First-principles data

gaseous AlF3⁻ (doublet, anion of: aluminium trifluoride) was studied in ωB97X-D3(BJ), where its Al-F distance (center to ligand) equals 1.708 Å and its F-Al-F angle equals 109 degrees.
the product complex for the gas-phase ligand-exchange reaction WF6 + AlH3 → WHF5 + AlH2F (singlet) was studied in ωB97X-D3(BJ), where its Al-F distance (bond that the reaction forms) equals 1.64 Å and its Al-F Mayer bond order (bond that the reaction forms) equals 1.13.
the product complex for the gas-phase ligand-exchange reaction HfF4 + Al(CH3)3 → Hf(CH3)F3 + Al(CH3)2F (singlet) was studied in ωB97X-D3(BJ), where its Al-F distance (bond that the reaction forms) equals 1.83 Å and its Al-F Mayer bond order (bond that the reaction forms) equals 0.56.
Within ωB97X-D3(BJ), the transition state of the gas-phase ligand metathesis of MoF6 with AlH3 yielding MoHF5 and AlH2F (singlet path, step 2 of 2) is found to have a Al-F distance (bond that the reaction forms) of 1.73 Å and a Al-F Mayer bond order (bond that the reaction forms) of 0.76.
Within ωB97X-V, an intermediate minimum on the potential energy surface for the gas-phase ligand exchange WOF4 + AlH3 → WH(O)F3 + AlH2F (singlet, with both the old and the new bonds) is found to have a Al-F distance (bond that the reaction forms) of 1.76 Å and a Al-F Mayer bond order (bond that the reaction forms) of 0.72.
Within ωB97X-D3(BJ), the transition state of the gas-phase ligand metathesis of WF6 with Al(CH3)3 yielding W(CH3)F5 and Al(CH3)2F (singlet path) is found to have a Al-F distance (forming bond) of 1.97 Å and a Al-F Mayer bond order (forming bond) of 0.31.
the product complex for the gas-phase ligand-exchange reaction PtF6 + AlCl3 → PtClF5 + AlCl2F (triplet) was studied in ωB97X-D3(BJ), where its Al-F distance (bond that the reaction forms) equals 1.64 Å and its Al-F Mayer bond order (bond that the reaction forms) equals 1.18.
Within ωB97X-D3(BJ), the transition state of the gas-phase silylation AlF3 + Si2H6 → Al(SiH3)F2 + SiH3F (singlet path) is found to have a Al-F distance (breaking bond) of 1.78 Å, a Al-F Mayer bond order (breaking bond) of 0.62, a Si-Si distance (breaking bond) of 2.71 Å, a Si-Si Mayer bond order (breaking bond) of 0.55, a Al-Si distance (forming bond) of 2.48 Å and a Al-Si Mayer bond order (forming bond) of 0.55.
Within ωB97X-D3(BJ), an intermediate minimum on the potential energy surface for the gas-phase ligand exchange NbF5 + AlH(CH3)2 → NbHF4 + Al(CH3)2F (singlet, with both the old and the new bonds) is found to have a Al-F distance (bond that the reaction forms) of 1.81 Å and a Al-F Mayer bond order (bond that the reaction forms) of 0.58.
Within ωB97X-D3(BJ), gaseous AlF3(CO) (name: carbonyltrifluoroaluminium) is found to have a Al-F distance (center to ligand) of 1.650 Å, a Al-C distance of 2.213 Å, a smallest C-Al-F angle of 96 degrees, a largest C-Al-F angle of 97 degrees and a F-Al-F angle of 119 degrees.
gaseous AlF3(NCMe) (name: (acetonitrile)trifluoroaluminium) was studied in ωB97X-D3(BJ), where its Al-F distance (center to ligand) equals 1.660 Å, its Al-N distance equals 1.988 Å, its F-Al-F angle equals 117 degrees and its F-Al-N angle equals 101 degrees.
the transition state of the gas-phase abstraction reaction between AlF3 and SiH3 to give AlF2 and SiH3F (doublet path) was studied in ωB97X-D3(BJ), where its Al-F distance (breaking bond) equals 1.82 Å, its Al-F Mayer bond order (breaking bond) equals 0.60, its Si-F distance (forming bond) equals 1.87 Å and its Si-F Mayer bond order (forming bond) equals 0.52.
the product complex for the gas-phase ligand-exchange reaction WF6 + Al(CH3)2Cl → WClF5 + Al(CH3)2F (singlet) was studied in ωB97X-D3(BJ), where its Al-F distance (bond that the reaction forms) equals 1.83 Å and its Al-F Mayer bond order (bond that the reaction forms) equals 0.55.